Computed values

At the r2SCAN+rVV10 level, a vacuum-separated Hf0.5Zr0.5O2 (110) slab containing 8 cation layers and constructed from the monoclinic structure (space group P21/c) (Hf and Zr in alternate planes, with 1 × (O added as a peroxide) on each face per 38 Å² cell) (remark: not checked against measurements; rough) shows an energy of a triplet state above the singlet of 3.4 eV.